First-principles data

| formula | symmetry | system | functional | remark | IP [eV] |
|---|---|---|---|---|---|
| WMoTe3Se | - | free-standing 2D crystal | HSE06@PBE | doubtful | 5.08 |
| ordered Cs0.5K0.5Br(11-20) surface | R-3m, #166 | t_film = 7.4 Å | WC | - | 5.22 |
| ordered AlP0.2As0.8(11-20) surface | R3m, #160 | t_film = 8.0 Å | PBE | - | 5.43 |
| MgV2O6(0 1 0) surface | C2/m, #12 | t_film = 5.2 Å | HSEsol | - | 8.85 |
| Sb2Se2Te | R3m, #160 | free-standing 2D crystal, 1 layer thick | HSE06 | doubtful | 5.18 |
| Bi2Sb4Te9 | Cm, #8 | free-standing 2D crystal, 2-layer-thick film | PBE+D3(BJ) | doubtful | 4.79 |
| InGaSe2 | P63mc | sheet, 2 layers | PBE+D3(BJ) | doubtful | 5.41 |
| In3Ga2P3As2(1 0 0) surface | Imm2, #44 | t_film = 4.1 Å | PBE | - | 5.12 |
| rutile HfO2(1 0 0) surface | - | t_film = 12.1 Å | r2SCAN | - | 8.05 |
| NaBiS2(11-20) surface | R-3m, #166 | t_film = 8.0 Å | HSE06@PBE | - | 5.19 |
| Cd2Zn3S3Se2 | R3m | (11-20) surface, 3.9 Å film | LAK | - | 6.19 |
| GeBi2S2Te2 | - | free-standing 2D crystal | PBEsol | doubtful | 5.25 |
| Al2NP | P3m1 | (11-20) surface, 3.5 Å film | LDA | - | 5.86 |
| In2Si2O7(1 1 0) surface | C2/m, #12 | t_film = 5.2 Å | HSE06@PBE | - | 8.61 |
| Ga3TeSeS | - | free-standing 2D crystal | PBEsol | - | 5.70 |
| P | - | free-standing 2D crystal | HSE06 | - | 6.72 |
| CdCl2-type NiI2 | R-3m, #166 | free-standing 2D crystal, 4-layer-thick film | PBE+D3(BJ) | not the ground state | 5.08 |
| Sn4GeSeTe4(11-20) surface | R3m, #160 | t_film = 8.8 Å | HSE06 | - | 4.88 |
| Ruddlesden-Popper Rb2CdCl4(1 0 0) surface | - | t_film = 13.0 Å | r2SCAN | - | 6.49 |
| zincblende SiC(1 1 0) surface | - | slab thickness 6.2 Å, H-passivated | MS2 | - | 5.40 |
| MoSeTe | P-3m1, #164 | free-standing 2D crystal, 1 layer thick | vdW-DF-cx | doubtful | 5.59 |
| scheelite-type NaO4I(0 0 1) surface | I41/a, #88 | t_film = 5.9 Å | PBEsol | - | 8.18 |
| In3Te2S | - | free-standing 2D crystal | PBE | doubtful | 5.42 |
| GaS | - | sheet | HSE06@PBE | - | 6.80 |